DFT results

Within transition-state theory on HSE06-D3(BJ)//r2SCAN+rVV10 with a ωB97M-V cluster correction, the etch step (*O)2SiF2 + ClF3(g) → (*O)SiF3 + *OClF2 (ClF3 breaking the Si-O back bond; once the site has reacted with 1 HF) on α-cristobalite SiO2(101) with 4.9 F per nm² (1.63 nm² cell) (remark: r2SCAN+rVV10 missed its lab check on barriers; a lower path may exist) is found to have a log₁₀[r(1 Torr, 25 °C)/s⁻¹] for reaction from the gas phase (r per free site) of -12.2, a log₁₀[r(1 Torr, 250 °C)/s⁻¹] for reaction from the gas phase (r per free site) of -6.8, a log₁₀[r(1 Torr, 600 °C)/s⁻¹] for reaction from the gas phase (r per free site) of -3.8, a log10 k (k in s⁻¹, reaction from the adsorbed state, 25 °C) of -5.0, a log10 k (k in s⁻¹, reaction from the adsorbed state, 250 °C) of 1.8 and a log10 k (k in s⁻¹, reaction from the adsorbed state, 600 °C) of 5.5.
The etch step (*Si)2(*SiH)Si(CH3) + H2O(g) → (*Si)2Si(CH3)(OH) + *SiH2 (H2O breaking the Si-Si dimer bond) on (2×1)-reconstructed Si(100) surface with each dimer atom capped by a single H (in-plane cell area of 1.18 nm²) was studied in transition-state theory on r2SCAN+rVV10 (remark: this method missed its lab check on barriers), where its log₁₀[r(1 Torr, 25 °C)/s⁻¹] for reaction from the gas phase (r per free site) equals -20.5, its log₁₀[r(1 Torr, 250 °C)/s⁻¹] for reaction from the gas phase (r per free site) equals -10.9, its log₁₀[r(1 Torr, 600 °C)/s⁻¹] for reaction from the gas phase (r per free site) equals -5.6, its log10 k (k in s⁻¹, reaction from the adsorbed state, 25 °C) equals -14.8 and its log10 k (k in s⁻¹, reaction from the adsorbed state, 250 °C) equals -4.1.